{"formula": "rutile TiO2 with 2 Ga for Ti and 1 O vacancy in 8 formula units", "case": "lowest arrangement found, (001) film at 0% biaxial strain, space group P1, the ideal rutile cell's axes a ≤ b, single domain at 0 K and fixed strain", "xc": "GGA-PBEsol", "remark": "the same calculation in r2SCAN+rVV10 missed its lab check; functionals disagree on whether it's polar; the cell is polar, so this may be a frozen ferroelectric's response; r2SCAN+rVV10 missed a lab check of how strain shifts anatase's soft mode; undoped rutile TiO2 comes out much too soft", "electric-field-induced polarisation at 1 MV/cm along the softer of the two film-normal directions [μC/cm2]": 5.24, "energy density ∫E dP on charging to 1 MV/cm in the softer of the two out-of-plane directions [J/cm³]": 2.62}
{"formula": "Zr-substituted perovskite SrTiO3 (1 Zr on Ti sites per 4 formula units)", "case": "(001) film, +2% biaxial strain, space group P1, pseudocubic axes with a ≤ b, single domain, T = 0 K, constant strain", "xc": "GGA-PBEsol", "remark": "the same calculation in r2SCAN+rVV10 missed its lab check; for one orientation of the dopants; seems to include a switch that may be irreversible; the cell is polar, so this may be a frozen ferroelectric's response; r2SCAN+rVV10 missed a lab check of how strain shifts anatase's soft mode; omits the quantum motion that keeps real SrTiO3 non-polar", "electric-field-induced polarisation at 1 MV/cm along the softer of the two film-normal directions [μC/cm2]": 25.57, "energy density ∫E dP on charging to 1 MV/cm in the softer of the two out-of-plane directions [J/cm³]": 2.26}
{"formula": "TiO2 in the rutile structure with La on 2 of the Ti sites and 1 O site left vacant in 8 formula units", "case": "most stable arrangement found, (110)-oriented film, -2% in-plane biaxial strain, P1 symmetry, axes of the ideal rutile cell, a ≤ b, monodomain, clamped-cell response at 0 K", "xc": "GGA-PBEsol", "remark": "the same calculation in r2SCAN+rVV10 missed its lab check; the rutile cell is probably only metastable; the rutile cell is partly reconstructed; for one orientation of the dopants; r2SCAN+rVV10 missed a lab check of how strain shifts anatase's soft mode; undoped rutile TiO2 comes out much too soft", "electric-field-induced polarisation at 1 MV/cm along the softer of the two film-normal directions [μC/cm2]": 1.15, "energy density ∫E dP on charging to 1 MV/cm in the softer of the two out-of-plane directions [J/cm³]": 0.58}
{"formula": "La/Al co-doped SrTiO3 perovskite (1 La replacing Sr and 1 Al replacing Ti per 4 f.u.)", "case": "lowest-energy configuration found, (001) film under 0% biaxial strain, space group P1, pseudocubic axes with a ≤ b, single domain, constant strain, 0 K", "xc": "r²SCAN+rVV10 with PBEsol's Born charges and ε∞", "remark": "this method missed its lab check; for one orientation of the dopants; the cell is polar, so this may be a frozen ferroelectric's response; r2SCAN+rVV10 missed a lab check of how strain shifts anatase's soft mode; omits the quantum motion that keeps real SrTiO3 non-polar", "electric-field-induced polarisation at 1 MV/cm along the softer of the two film-normal directions [μC/cm2]": 5.28, "energy density ∫E dP on charging to 1 MV/cm in the softer of the two out-of-plane directions [J/cm³]": 2.63}
{"formula": "Ca-substituted perovskite SrTiO3 (4 Ca on Sr sites per 8 formula units)", "case": "one quasi-random cell, (111) film at 0% biaxial strain, space group P1, pseudocubic axes a ≤ b ≤ c, single domain at 0 K and fixed strain", "xc": "LDA", "remark": "the same calculation in r2SCAN+rVV10 missed its lab check; the perovskite cell's tilts and polarity may come from its cation order; the cell is polar, so this may be a frozen ferroelectric's response; r2SCAN+rVV10 missed a lab check of how strain shifts anatase's soft mode; omits the quantum motion that keeps real SrTiO3 non-polar", "electric-field-induced polarisation at 1 MV/cm along the softer of the two film-normal directions [μC/cm2]": 15.13, "energy density ∫E dP on charging to 1 MV/cm in the softer of the two out-of-plane directions [J/cm³]": 5.62}
{"formula": "Be-doped rock-salt MgO (1 Be replacing Mg in 16 formula units)", "case": "(001) film clamped to the lattice of VN, space group Cm, pseudocubic axes a ≤ b, single domain at 0 K and fixed strain", "xc": "GGA-PBEsol", "remark": "not checked against measurements; r2SCAN+rVV10 missed a lab check of how strain shifts anatase's soft mode; r2SCAN+rVV10 misses the rise in permittivity seen in real (Be,Mg)O films", "electric-field-induced polarisation at 1 MV/cm along the softer of the two film-normal directions [μC/cm2]": 1.21, "energy density ∫E dP on charging to 1 MV/cm in the softer of the two out-of-plane directions [J/cm³]": 0.60}
{"formula": "perovskite SrTiO3", "case": "(110) film clamped to the lattice of SrRuO3, space group Cc, pseudocubic axes a ≤ b, single domain at 0 K and fixed strain", "xc": "GGA-PBEsol", "remark": "the same calculation in r2SCAN+rVV10 missed its lab check; functionals disagree on how polar it is; seems to include a switch that may be irreversible; the cell is polar, so this may be a frozen ferroelectric's response; r2SCAN+rVV10 missed a lab check of how strain shifts anatase's soft mode; omits the quantum motion that keeps real SrTiO3 non-polar", "electric-field-induced polarisation at 1 MV/cm along the softer of the two film-normal directions [μC/cm2]": 43.67, "energy density ∫E dP on charging to 1 MV/cm in the softer of the two out-of-plane directions [J/cm³]": 4.20}
{"formula": "Zr-substituted anatase TiO2 (1 Zr on Ti sites per 8 formula units)", "case": "(101) film at -2% biaxial strain, space group Cm, the ideal anatase cell's axes, single domain at 0 K and fixed strain", "xc": "r²SCAN+rVV10 with PBEsol's Born charges and ε∞", "remark": "this method missed its lab check; the cell is polar, so this may be a frozen ferroelectric's response; r2SCAN+rVV10 missed a lab check of how strain shifts anatase's soft mode", "electric-field-induced polarisation at 1 MV/cm along the softer of the two film-normal directions [μC/cm2]": 6.56, "energy density ∫E dP on charging to 1 MV/cm in the softer of the two out-of-plane directions [J/cm³]": 3.46}
{"formula": "TiO2:Hf (rutile, 1 Hf_Ti in 8 f.u.)", "case": "commensurately strained (101) thin film on SnO2, film space group P1, ideal rutile frame, monodomain, mechanically clamped (constant strain), 0 K", "xc": "r²SCAN+rVV10 with PBEsol's Born charges and ε∞", "remark": "this method missed its lab check; for one orientation of the dopants; the cell is polar, so this may be a frozen ferroelectric's response; r2SCAN+rVV10 missed a lab check of how strain shifts anatase's soft mode; undoped rutile TiO2 comes out much too soft", "electric-field-induced polarisation at 1 MV/cm along the softer of the two film-normal directions [μC/cm2]": 12.49, "energy density ∫E dP on charging to 1 MV/cm in the softer of the two out-of-plane directions [J/cm³]": 6.14}
{"formula": "rutile TiO2 with 1 Al for Ti and 1 F for O in 8 formula units", "case": "lowest arrangement found, (001) film at +2% biaxial strain, space group Cm, the ideal rutile cell's axes a ≤ b, single domain at 0 K and fixed strain", "xc": "GGA-PBEsol", "remark": "the same calculation in r2SCAN+rVV10 missed its lab check; the cell is polar, so this may be a frozen ferroelectric's response; r2SCAN+rVV10 missed a lab check of how strain shifts anatase's soft mode; undoped rutile TiO2 comes out much too soft", "electric-field-induced polarisation at 1 MV/cm along the softer of the two film-normal directions [μC/cm2]": 16.92, "energy density ∫E dP on charging to 1 MV/cm in the softer of the two out-of-plane directions [J/cm³]": 7.14}
{"formula": "TiO2 in the rutile structure with Al on 2 of the Ti sites and 1 O site left vacant in 8 formula units", "case": "single-domain epitaxial (110) film at 0 K, biaxial strain of +1%, fixed cell, most stable of the arrangements tested, Cm phase, ideal rutile frame with a ≤ b", "xc": "LDA", "remark": "the same calculation in r2SCAN+rVV10 missed its lab check; the cell is polar, so this may be a frozen ferroelectric's response; r2SCAN+rVV10 missed a lab check of how strain shifts anatase's soft mode; undoped rutile TiO2 comes out much too soft", "electric-field-induced polarisation at 1 MV/cm along the softer of the two film-normal directions [μC/cm2]": 4.50, "energy density ∫E dP on charging to 1 MV/cm in the softer of the two out-of-plane directions [J/cm³]": 2.46}
{"formula": "rutile phase of TiO2", "case": "(101) film strained 50% of the way to the lattice of SnO2, space group P1, the ideal rutile cell's axes, single domain at 0 K and fixed strain", "xc": "GGA-PBEsol", "remark": "the same calculation in r2SCAN+rVV10 missed its lab check; seems to include a switch that may be irreversible; r2SCAN+rVV10 missed a lab check of how strain shifts anatase's soft mode; undoped rutile TiO2 comes out much too soft", "electric-field-induced polarisation at 1 MV/cm along the softer of the two film-normal directions [μC/cm2]": 37.46, "energy density ∫E dP on charging to 1 MV/cm in the softer of the two out-of-plane directions [J/cm³]": 14.35}
{"formula": "Ba-substituted perovskite SrTiO3 (1 Ba on Sr sites per 4 formula units)", "case": "(110) film clamped to the lattice of SrRuO3, space group Pm, pseudocubic axes a ≤ b, single domain at 0 K and fixed strain", "xc": "r²SCAN+rVV10 with PBEsol's Born charges and ε∞", "remark": "this method missed its lab check; functionals give different space groups; for one orientation of the dopants; seems to include a switch that may be irreversible; the cell is polar, so this may be a frozen ferroelectric's response; r2SCAN+rVV10 missed a lab check of how strain shifts anatase's soft mode; omits the quantum motion that keeps real SrTiO3 non-polar", "electric-field-induced polarisation at 1 MV/cm along the softer of the two film-normal directions [μC/cm2]": 48.70, "energy density ∫E dP on charging to 1 MV/cm in the softer of the two out-of-plane directions [J/cm³]": 3.26}
{"formula": "perovskite SrTiO3 with 1 Hf for Ti in 4 formula units", "case": "(001) film clamped to the lattice of SrVO3, space group P4, pseudocubic axes a ≤ b, single domain at 0 K and fixed strain", "xc": "GGA-PBEsol", "remark": "the same calculation in r2SCAN+rVV10 missed its lab check; for one orientation of the dopants; the cell is polar, so this may be a frozen ferroelectric's response; r2SCAN+rVV10 missed a lab check of how strain shifts anatase's soft mode; omits the quantum motion that keeps real SrTiO3 non-polar", "electric-field-induced polarisation at 1 MV/cm along the softer of the two film-normal directions [μC/cm2]": 3.75, "energy density ∫E dP on charging to 1 MV/cm in the softer of the two out-of-plane directions [J/cm³]": 1.89}
{"formula": "La/Al co-doped SrTiO3 perovskite (1 La replacing Sr and 1 Al replacing Ti per 4 f.u.)", "case": "lowest arrangement found, (001) film clamped to the lattice of LaNiO3, space group P2, pseudocubic axes a ≤ b, single domain at 0 K and fixed strain", "xc": "r²SCAN+rVV10 with PBEsol's Born charges and ε∞", "remark": "this method missed its lab check; for one orientation of the dopants; r2SCAN+rVV10 missed a lab check of how strain shifts anatase's soft mode; omits the quantum motion that keeps real SrTiO3 non-polar", "electric-field-induced polarisation at 1 MV/cm along the softer of the two film-normal directions [μC/cm2]": 6.34, "energy density ∫E dP on charging to 1 MV/cm in the softer of the two out-of-plane directions [J/cm³]": 3.11}
{"formula": "Ba-substituted perovskite SrTiO3 (4 Ba on Sr sites per 8 formula units)", "case": "one quasi-random cell, (001) film clamped to the lattice of SrVO3, space group P42mc, pseudocubic axes a ≤ b, single domain at 0 K and fixed strain", "xc": "LDA", "remark": "the same calculation in r2SCAN+rVV10 missed its lab check; for one orientation of the dopants; the cell is polar, so this may be a frozen ferroelectric's response; r2SCAN+rVV10 missed a lab check of how strain shifts anatase's soft mode; omits the quantum motion that keeps real SrTiO3 non-polar", "electric-field-induced polarisation at 1 MV/cm along the softer of the two film-normal directions [μC/cm2]": 2.23, "energy density ∫E dP on charging to 1 MV/cm in the softer of the two out-of-plane directions [J/cm³]": 1.13}
{"formula": "Ba-substituted perovskite SrTiO3 (3 Ba on Sr sites per 4 formula units)", "case": "lowest arrangement found, (001) film at 0% biaxial strain, space group Pm, pseudocubic axes a ≤ b, single domain at 0 K and fixed strain", "xc": "r²SCAN+rVV10 with PBEsol's Born charges and ε∞", "remark": "this method missed its lab check; for one orientation of the dopants; seems to include a switch that may be irreversible; the cell is polar, so this may be a frozen ferroelectric's response; r2SCAN+rVV10 missed a lab check of how strain shifts anatase's soft mode; omits the quantum motion that keeps real SrTiO3 non-polar", "electric-field-induced polarisation at 1 MV/cm along the softer of the two film-normal directions [μC/cm2]": 44.00, "energy density ∫E dP on charging to 1 MV/cm in the softer of the two out-of-plane directions [J/cm³]": 4.24}
{"formula": "Ba-substituted perovskite SrTiO3 (1 Ba on Sr sites per 4 formula units)", "case": "(001) film clamped to the lattice of SrVO3, space group Cmm2, pseudocubic axes a ≤ b, single domain at 0 K and fixed strain", "xc": "GGA-PBEsol", "remark": "the same calculation in r2SCAN+rVV10 missed its lab check; for one orientation of the dopants; the cell is polar, so this may be a frozen ferroelectric's response; r2SCAN+rVV10 missed a lab check of how strain shifts anatase's soft mode; omits the quantum motion that keeps real SrTiO3 non-polar", "electric-field-induced polarisation at 1 MV/cm along the softer of the two film-normal directions [μC/cm2]": 3.45, "energy density ∫E dP on charging to 1 MV/cm in the softer of the two out-of-plane directions [J/cm³]": 1.75}
{"formula": "SrTiO3 crystallized in a perovskite lattice", "case": "(111) film at +3% biaxial strain, space group Cc, pseudocubic axes a ≤ b ≤ c, single domain at 0 K and fixed strain", "xc": "r²SCAN+rVV10 with PBEsol's Born charges and ε∞", "remark": "this method missed its lab check; the cell is polar, so this may be a frozen ferroelectric's response; r2SCAN+rVV10 missed a lab check of how strain shifts anatase's soft mode; omits the quantum motion that keeps real SrTiO3 non-polar", "electric-field-induced polarisation at 1 MV/cm along the softer of the two film-normal directions [μC/cm2]": 5.84, "energy density ∫E dP on charging to 1 MV/cm in the softer of the two out-of-plane directions [J/cm³]": 3.00}
{"formula": "Hf-substituted perovskite SrTiO3 (1 Hf on Ti sites per 4 formula units)", "case": "single-domain (001) film strained to match LaNiO3, space group P4, pseudocubic frame with a ≤ b, at 0 K and constant strain", "xc": "GGA-PBEsol", "remark": "the same calculation in r2SCAN+rVV10 missed its lab check; for one orientation of the dopants; the cell is polar, so this may be a frozen ferroelectric's response; r2SCAN+rVV10 missed a lab check of how strain shifts anatase's soft mode; omits the quantum motion that keeps real SrTiO3 non-polar", "electric-field-induced polarisation at 1 MV/cm along the softer of the two film-normal directions [μC/cm2]": 3.83, "energy density ∫E dP on charging to 1 MV/cm in the softer of the two out-of-plane directions [J/cm³]": 1.93}
{"formula": "Hf-substituted perovskite SrTiO3 (1 Hf on Ti sites per 4 formula units)", "case": "single-domain (001) film strained to match SrMoO3, space group P1, pseudocubic frame with a ≤ b, at 0 K and constant strain", "xc": "r²SCAN+rVV10 with PBEsol's Born charges and ε∞", "remark": "this method missed its lab check; for one orientation of the dopants; seems to include a switch that may be irreversible; the cell is polar, so this may be a frozen ferroelectric's response; r2SCAN+rVV10 missed a lab check of how strain shifts anatase's soft mode; omits the quantum motion that keeps real SrTiO3 non-polar", "electric-field-induced polarisation at 1 MV/cm along the softer of the two film-normal directions [μC/cm2]": 28.47, "energy density ∫E dP on charging to 1 MV/cm in the softer of the two out-of-plane directions [J/cm³]": 6.11}
{"formula": "TiO2 in the rutile structure with Al on 2 of the Ti sites and 1 O site left vacant in 16 formula units", "case": "single-domain epitaxial (110) film at 0 K, biaxial strain of +2%, fixed cell, most stable of the arrangements tested, Cm phase, ideal rutile frame with a ≤ b", "xc": "GGA-PBEsol", "remark": "the same calculation in r2SCAN+rVV10 missed its lab check; the rutile cell can't hold a distortion that may lower it; for one orientation of the dopants; the cell is polar, so this may be a frozen ferroelectric's response; r2SCAN+rVV10 missed a lab check of how strain shifts anatase's soft mode; undoped rutile TiO2 comes out much too soft", "electric-field-induced polarisation at 1 MV/cm along the softer of the two film-normal directions [μC/cm2]": 4.52, "energy density ∫E dP on charging to 1 MV/cm in the softer of the two out-of-plane directions [J/cm³]": 2.26}
{"formula": "TiO2 in the rutile structure with Sc on 2 of the Ti sites and 1 O site left vacant in 8 formula units", "case": "lowest-energy config. found, (101) film strained to match MoO2, s.g. P1, ideal rutile axes, monodomain, 0 K, const. strain", "xc": "GGA-PBEsol", "remark": "the same calculation in r2SCAN+rVV10 missed its lab check; r2SCAN+rVV10 missed a lab check of how strain shifts anatase's soft mode; undoped rutile TiO2 comes out much too soft", "electric-field-induced polarisation at 1 MV/cm along the softer of the two film-normal directions [μC/cm2]": 3.42, "energy density ∫E dP on charging to 1 MV/cm in the softer of the two out-of-plane directions [J/cm³]": 1.71}